Calculated properties

| crystal | case | functional | remark | onset of the O K-edge absorption (where the cross-section reaches 0.25 Mb) [eV] | centroid of the O K-edge absorption (over 528 to 548 eV) [eV] | peak energy of the O K-edge absorption (1st of 3 peaks) [eV] | peak energy of the O K-edge absorption (2nd of 3 peaks) [eV] | peak energy of the O K-edge absorption (3rd of 3 peaks) [eV] |
|---|---|---|---|---|---|---|---|---|
| reduced-density amorphous InGaZnO$_{4}$ (ρ = 5.24 g cm⁻³) | O atom (neighbours Ga at 1.87 Å (which has 4 O), In at 2.02 Å (4 O), Zn at 2.17 Å (4 O); 1.84 Å from the defect) at an O vacancy (charge +2; the missing O was bonded to 1 In, 2 Ga and 1 Zn; nearest metals Ga at 1.9 Å, Ga at 2.0 Å, Zn at 2.1 Å, In at 2.5 Å and Zn at 3.7 Å), 1 eV broadening, energy scale calibrated to ZnO's measured peak | r²SCAN with half a core hole | such values missed their lab check; a learned potential made the glass; includes a lasting rearrangement of the glass | 530.61 | 538.53 | 532.9 | 535.9 | 537.3 |